Calculated properties

Within r2SCAN+SOC, Ti₂In (Cmcm, no. 63) is found to have a formation energy per atom of -0.2 eV per atom.
ScAlF₆ (Fm-3m, no. 225) was studied in r2SCAN+D3(BJ), where its formation energy per atom equals -4.1 eV per atom.
Within vdW-DF2, Al5PSb4 (R3m) is found to have a formation energy per atom of -0.4 eV per atom.
Ni₂AgGa₂ (P-3m1, no. 164) was studied in LDA, where its formation energy per atom equals -0.2 eV per atom.
Within rVV10, Sn₂BiSbTe₅ (R3m, no. 160) is found to have a formation energy per atom of -0.2 eV per atom.
CaOsO4 (I41/a) was studied in PBEsol (remark: doubtful: two programs disagree under PBEsol), where its formation energy per atom equals -1.7 eV per atom.
PbHg₄S₅ (Imm2, no. 44) was studied in PBEsol, where its formation energy per atom equals -0.2 eV per atom.
Within r2SCAN+rVV10, Sr2CuRuFe2Si4 (C222) is found to have a formation energy per atom of -0.4 eV per atom.